LDA gives zinc blende ZnO doped with 33.3% Mn on the cation sites (zero stress, one Zn₃₂Mn₁₆O₄₈ special quasirandom structure (SQS)) (remark: not checked against measurements; an electronic state is unsure; a structure has almost no gap, so the k-mesh may be too coarse) a ΔE vs. wurtzite (B4) of 8.8 meV per formula unit.